First-principles data

Ca2Mg2CuP3 [P6_3/mmc], V_P^{0} (7-fold site), 48-atom supercell by DFT (PBEsol) (remark: doubtful: the moment doesn't fit the electron count, so bands are partly filled on this k-mesh) -> total spin magnetic moment of the cell 0.588 μ_B, maximum local spin moment 0.023 μ_B
TiTa6Nb2 [P-3m1], (10-10) face, slab thickness = 8.0 Å by BEEF-vdW -> DOS within ~0.2 eV of E_F 1.529 states/eV per atom
Cu8GaAl2 [P-1], Ni_Cu (site 3 of 4), 1/24 substitution by vdW-DF-C09 -> DOS within ~0.4 eV of E_F 0.271 states/eV per atom
LaAuO3 [P21/m], neutral Cu interstitial, 30-atom cell by DFT (PBEsol) -> total spin magnetic moment of the cell 1 μ_B, maximum local spin moment 0.331 μ_B
BaRuRhP2 [I-4m2] by r2SCAN meta-GGA -> lattice parameter a 3.978 Å, c-axis lattice parameter 12.60 Å
KNaTlPO4 [I-4] by MS0 (remark: doubtful) -> direction-averaged hole mass m_h (harmonic mean) 1.426 m₀
Cu2InGaSe4 [I-4] by HSE06 hybrid DFT -> computed electronic band gap 2.36 eV
CsLiCu2Br4 [I222], (100) face, slab thickness = 9.8 Å by r2SCAN meta-GGA -> surface formation energy 0.24 J m⁻²